compound; space group; case; functional; remark; result
InGa3As3N; Pm; +2.4% uniaxial strain along [001]; PBEsol; -; lowest ω_opt(Γ) (< 0 if imaginary) 50.13 cm-1
Ga3PAs2; I-4m2; -1.2% biaxial strain parallel to (001); PBEsol; -; "lowest ω_opt(Γ) (< 0 if imaginary) 67.13 cm-1; directionally averaged lattice thermal conductivity κL at 300 K 31.44 W/(m K); lattice contribution to the thermal conductivity normal to the c axis at 300 K 34.04 W/(m K); Tr(κL)/3 at 300 K with zero isotopic mass variance 32.06 W/(m K)"
HfV3N2; Amm2; cell parameters taken from HfZr3N2; r2SCAN; doubtful; lowest ω_opt(Γ) (< 0 if imaginary) -150.2 cm-1
α′-Ag3In; -; uniaxial strain ε = +0.5% along [111]; WC; doubtful: the k-mesh, or the interpolation on it, may be too coarse; lowest ω_opt(Γ) (< 0 if imaginary) 100.8 cm-1
In4As2NP; Cm; uniaxial strain ε = +2% along [001]; MACE-MPA-0 (machine-learned potential); -; lowest ω_opt(Γ) (< 0 if imaginary) 47.08 cm-1
Bi2OS2; P4/nmm; +2.25% [001]/[100] shear strain; PET-OMat-S+D3(BJ) (machine-learned potential); -; lowest ω_opt(Γ) (< 0 if imaginary) 24.96 cm-1
MoPt2; Immm; uniaxial strain ε = -0.5% along [100]; HSE06; -; lowest ω_opt(Γ) (< 0 if imaginary) 112.6 cm-1
KBeSb; P-6m2; -; PET-MAD-S 1.6+D3(BJ) (machine-learned potential); -; "lowest ω_opt(Γ) (< 0 if imaginary) 101.9 cm-1; directionally averaged lattice thermal conductivity κL at 300 K 8.738 W/(m K); lattice contribution to the thermal conductivity normal to the c axis at 300 K 11.84 W/(m K); κL,c(300 K) 2.534 W/(m K); Tr(κL)/3 at 300 K with zero isotopic mass variance 8.889 W/(m K)"